DFT results

Li3AlS2 (P-3m1) was studied in r²SCAN, where its density equals 1.80 g/cm³, its energy above competing phases equals 494 meV/atom and its cohesive energy equals 3.21 eV/atom.
Within HSE06, Li7Mn9Rh7O32 (R3m) (remark: the magnetic order is undecided) is found to have a net magnetic moment of 0.1 μB per atom.